Formula  System  Theory  Remark  Electron affinity [eV]
WSeTe  2D slab  PBE  doubtful  3.20
gallium monosulfide  2D slab, in the unit cell of GaSe  PBE+D3(BJ)  -  4.59
Mo2S3Se  sheet, +2% biaxial strain in its plane  PBE  doubtful  4.69
Hf2TiSnS8  sheet  r2SCAN  -  5.76
germanium(II) telluride  2D slab  PW91  -  3.41
ZrSSe  2D slab, biaxial strain ε_∥ = +3%  r2SCAN  doubtful  4.92
Sn2S3Se  sheet, +6% uniaxial strain along a shortest lattice vector  r2SCAN  -  5.56
Mo2SeTe3  2D slab, uniaxially strained by +1% along a shortest lattice vector  r2SCAN  doubtful  4.09
germanium(II) iodide  2D slab  PBE  -  3.83
GaTe  sheet, +1% biaxial strain in its plane  PBEsol  -  3.86
BiSbTe3  2D slab  PBEsol  -  4.56
aluminium monoselenide  2D slab  LAK  -  3.29
InBiSeTe2  2D slab  PBEsol  doubtful  4.45
manganous iodide  2D slab  PBE  -  4.30
WSTe  2D slab  HSE06  doubtful  4.32
TiSnS4  sheet, on the lattice of ZrSnS4  r2SCAN  -  6.38
PbMgO2  2D slab  r2SCAN  doubtful  1.87
PtZrSn2S4Se4  2D slab, +3% in-plane uniaxial strain perpendicular to the shortest lattice vector  PBEsol  -  5.36
PbSrPBr  2D slab  PBEsol  doubtful  4.77
MoWS2Se2  2D slab  HSE06  -  3.90
InBi2SbTe6  2D slab, biaxial strain ε_∥ = +2%  PBEsol  doubtful  4.71
Mg2GeBr6  2D slab  PBEsol  -  3.33
HgCdBr4  2D slab, +0.8% in-plane uniaxial strain perpendicular to the shortest lattice vector  PBE  -  4.92
Bi4Te3Se3  sheet  PBE  -  4.77